Computed values

PBEsol on HSE06 geometries gives the Zr<sub>Al</sub>-Ge<sub>Al</sub> complex in aluminum nitride (AlN) (charge +1, spin 1/2, about Cs symmetry, nucleus: Al with 4 N at 1.87 to 1.93 Å, 3.0 Å from the atom with the most spin) (remark: this charge is never the stable one) a ²⁷Al C<sub>Q</sub> of -3.50 MHz and a N↑ − N↓ in the atom's Voronoi cell of 0.012 electrons. DLPNO-CCSD(T)/CBS//B3LYP-D4 plus ωB97M-V/SMD solvation predicts that HF<sub>2</sub>⁻-induced cleavage of the Si-C bond of Si(OH)<sub>3</sub>-CH<sub>2</sub>F in water (cluster model of an as-deposited or plasma-treated low-k film) (plus 3 explicit H2O, etchant conc. 1 M, proceeding associatively) (remark: this method missed its lab check; B3LYP-D4 and ωB97M-V disagree, so the saddle may be misplaced) has a ΔG‡ at 25 °C (maximum rise in G from the reactants or any prior minimum) of 135.0 kJ/mol and a log10(k<sub>Eyring</sub>/s⁻¹) per bond at 25 °C with 1 mol/L etchant of -10.9.